Computed values

revPBE gives TaNbRu₂ (P4/mmm, #123) a density of states within about 0.2 eV of the Fermi level of 0.893 states/eV per atom and a mean Fermi velocity of 3.904 10⁵ m/s. PBE predicts that ZrNbO4 (P4/mmm) (+2.4% uniaxial strain along [001]) has a density of states within about 0.2 eV of the Fermi level of 0.777 states/eV per atom, an energy relative to the unstrained cell of 8.114 meV/atom and a uniaxial stress, positive in tension of 10.13 GPa. r2SCAN gives WMoN₂ (Pmm2, #25) (uniaxial strain ε = +1% along [100]) (remark: doubtful: the average over energy may be far from the value at the Fermi level itself, and can even change the other way) a density of states within about 0.2 eV of the Fermi level of 0.518 states/eV per atom. revTPSS predicts that CoAgSi₂ (Pmn2₁, #31) (fixed CoCuSi₂ cell) has a density of states within about 0.2 eV of the Fermi level of 0.337 states/eV per atom.